An indium dopant on a silicon site in triiron silicide (space group Fm3̄m, No. 225) (doped with 25% indium) was studied in HISS, where its average DOS within approximately ±0.4 eV of the Fermi level equals 0.366 states/eV per atom, its spin polarization around the Fermi energy equals -47.82 %, its net magnetic moment of the simulation cell (spin only) equals 34.67 μB and its highest spin moment of any atom equals 3.072 μB. Within HSE06, a neutral lanthanum-on-barium antisite defect (8-fold site) in Ba₃LaAu₄ (space group P4/mmm, No. 123) (cell size N_atoms = 32) is found to have an average DOS within approximately ±0.4 eV of the Fermi level of 0.657 states/eV per atom. Nb₃Te₅Se (space group Cm, No. 8) was studied in r2SCAN+D3(BJ)-ATM, where its average DOS within approximately ±0.4 eV of the Fermi level equals 0.746 states/eV per atom and its ΔH_mix relative to NbSe₂ (R3m) and NbTe₂ (R3m) equals 6.305 meV per atom. Within r2SCAN, a neutral oxygen-site vacancy (site 6 of 6) in Ti₃VO₆ (space group Pm, No. 6) (cell size N_atoms = 30) is found to have an average DOS within approximately ±0.4 eV of the Fermi level of 0.350 states/eV per atom, a spin polarization around the Fermi energy of -16.97 %, a net magnetic moment of the simulation cell (spin only) of 2.834 μB and a highest spin moment of any atom of 1.592 μB.